DFT results

According to PBEsol, B2 ruthenium aluminide ((001) biaxial strain, ε = +1%) has a density of states within about 0.2 eV of the Fermi level of 0.798 states/eV per atom, a mean Fermi velocity of 5.530 10⁵ m/s, an energy relative to the unstrained cell of 2.561 meV/atom and a mean in-plane stress, positive in tension of 3.222 GPa.
At the WC level, TiTaAl2 (space group Pmmm) shows a density of states within about 0.2 eV of the Fermi level of 0.629 states/eV per atom and a mean Fermi velocity of 4.131 10⁵ m/s.